Ti(CH3CH(CH3)O)4/Si3H8 thermal ALD process for TiSi2 on Si-terminated TiSi2(111) (C54 phase), doses: 10 Pa for 2 s then 100 Pa for 10 s, with 5 s purges | a mean-field microkinetic model on optB88-vdW//rev-vdW-DF2 (worse than guessing on published processes) (remark: this model missed its lab check; the model has no sink for the precursor's carbon, so any that stays limits growth; saturation is unsure, as dense layers rebuild the surface; no growth of TiSi2, with solid SiC favoured; that may be false, as this functional puts deposition too far uphill) | net Si growth per cycle (200 °C): 0.00 atoms/nm² | net Ti growth per cycle (200 °C): 0.00 atoms/nm² | net Si growth per cycle (300 °C): 0.00 atoms/nm² | net Ti growth per cycle (300 °C): 0.00 atoms/nm² | net Si growth per cycle (400 °C): 0.00 atoms/nm² | net Ti growth per cycle (400 °C): 0.00 atoms/nm²
Ta(CH3O)5/SiH3N(CH3)2 thermal ALD of TaSi2 (Ta(CH3O)5 dosed first) on Si-terminated TaSi2(10-12), doses: 10 Pa for 2 s then 100 Pa for 10 s, with 5 s purges | a mean-field microkinetic model on optB88-vdW//rev-vdW-DF2 (worse than guessing on published processes) (remark: this model missed its lab check; growth from the precursor alone may be false; the model has no sink for the precursor's carbon, so any that stays limits growth; saturation is unsure, as dense layers rebuild the surface; no growth of TaSi2, with solid SiC favoured; that may be false, as this functional puts deposition too far uphill) | net Si growth per cycle (200 °C): 0.00 atoms/nm² | net Ta growth per cycle (200 °C): 0.00 atoms/nm²
thermal atomic layer deposition of WSi2 from W(CH3)6 followed by SiH2Cl2 on the Si-terminated (112) surface of tetragonal WSi2, doses: 10 Pa for 2 s then 100 Pa for 10 s, with 5 s purges | a mean-field microkinetic model on RPBE//rev-vdW-DF2 (worse than guessing on published processes) (remark: this model missed its lab check; growth from the precursor alone may be false; the model has no sink for the precursor's carbon, so any that stays limits growth; some by-products' volatility is assumed; saturation is unsure, as dense layers rebuild the surface; no growth of WSi2, with solid C favoured; that may be false, as this functional puts deposition too far uphill; not yet steady) | net Si growth per cycle (400 °C): 0.0076 atoms/nm² | net W growth per cycle (400 °C): 0.00 atoms/nm²